Calculated properties

| formula | space group | system | functional | result |
|---|---|---|---|---|
| N3SiTi4 | No. 194 | (10-10) slab, top layer Si (out of Ti2SiN2), then 2 Ti (out of Ti4N2), 2 N (out of Ti2SiN2), Ti2Si (out of Ti2SiN2), Ti2N2 (out of Ti4N2), Ti2N2 (out of Ti2SiN2) and Ti2SiN2 | r²SCAN | mean of the two principal surface stresses (tension positive) 2.3 N/m |
| S8Zr5 | No. 166 | (0001) slab, top layer Zr, then 3 S | r²SCAN | work function 2.6 eV |
| cadmium pyrophosphate (Cd2P2O7) | No. 2 | (001) slab, top layer 2 O, then CdO, from the bulk band edges | HSE06 | VBM depth below vacuum 8.9 eV |
| beta-HgS | F-43m | Cl on S's site | r²SCAN+rVV10 with HSE06 band edges | (+1/0) defect level above the top of the valence band 0.39 eV; (+1/0) defect level below the bottom of the conduction band 0.00 eV |